Q: What does rev-vdW-DF2 give for monoclinic S2I in C2/m, monoclinic?
A: The average distance from the S site to its first coordination shell is 2.443 Å.

Task: estimate the DFT-r2SCAN result for monoclinic Bi2Ge2S7 in C2/m, monoclinic.
Answer: average distance from the S site to its first coordination shell 2.219 Å